Computed values

HSE06+SOC gives conduction electrons in Ag1 In1 O5 Se1 [C2/c] a highest power factor over relaxation time (300 K) of 2.5 ×10¹⁰ W/(m K² s), a highest power factor over relaxation time (600 K) of 6.8 ×10¹⁰ W/(m K² s) and a highest power factor over relaxation time (900 K) of 12 ×10¹⁰ W/(m K² s). HSE06+SOC predicts that conduction electrons in Ga1 Te3 Y1 [Ama2] has a highest power factor over relaxation time (300 K) of 6.7 ×10¹⁰ W/(m K² s), a highest power factor over relaxation time (600 K) of 20 ×10¹⁰ W/(m K² s) and a highest power factor over relaxation time (900 K) of 34 ×10¹⁰ W/(m K² s). HSE06+SOC gives conduction electrons in In2 Sn1 Te1 [I$\bar{4}$2d] a highest power factor over relaxation time (300 K) of 0.49 ×10¹⁰ W/(m K² s), a highest power factor over relaxation time (600 K) of 1.8 ×10¹⁰ W/(m K² s) and a highest power factor over relaxation time (900 K) of 6.3 ×10¹⁰ W/(m K² s). HSE06+SOC predicts that conduction electrons in Ba3 F2 In2 O5 [I4/mmm] has a highest power factor over relaxation time (300 K) of 3.1 ×10¹⁰ W/(m K² s), a highest power factor over relaxation time (600 K) of 8.5 ×10¹⁰ W/(m K² s) and a highest power factor over relaxation time (900 K) of 14 ×10¹⁰ W/(m K² s). HSE06+SOC predicts that conduction electrons in 1T-PtS$_{2}$ has a highest power factor over relaxation time (with a coefficient of at least 100 microvolt per K, 300 K) of 49 ×10¹⁰ W/(m K² s). HSE06+SOC gives positive charge carriers (holes) in Ag3 As2 K3 [R$\bar{3}$m] a highest power factor over relaxation time (with a coefficient of at least 100 microvolt per K, 300 K) of 5.5 ×10¹⁰ W/(m K² s). r2SCAN+SOC gives conduction electrons in O5 Si1 Sr3 [I4/mcm] a highest power factor over relaxation time (300 K) of 9.8 ×10¹⁰ W/(m K² s), a highest power factor over relaxation time (600 K) of 29 ×10¹⁰ W/(m K² s) and a highest power factor over relaxation time (900 K) of 45 ×10¹⁰ W/(m K² s). r2SCAN+SOC gives electrons in chalcopyrite GaAlAs2 [I-42d] a highest power factor over relaxation time (300 K) of 22 ×10¹⁰ W/(m K² s), a highest power factor over relaxation time (600 K) of 72 ×10¹⁰ W/(m K² s) and a highest power factor over relaxation time (900 K) of 130 ×10¹⁰ W/(m K² s).